First-principles data

crystal; system; functional; remark; initial-state EB(defective) − EB(pristine) for W 4f, averaged over 3 atoms 1.7 Å from the defect center [eV]; initial-state EB(defective) − EB(pristine) for Se 3d, averaged over 11 atoms 3.6 Å from the defect center [eV]; initial-state EB(defective) − EB(pristine) for W 4f, averaged over 3 atoms 3.8 Å from the defect center [eV]
2H-tungsten(IV) selenide; chlorine incorporated on the selenium sublattice adjacent to chlorine incorporated on the selenium sublattice, 2H polytype, experimental lattice constants, charge state 0; r²SCAN; such values missed their lab check, which had only other elements; 0.38; 0.08; 0.11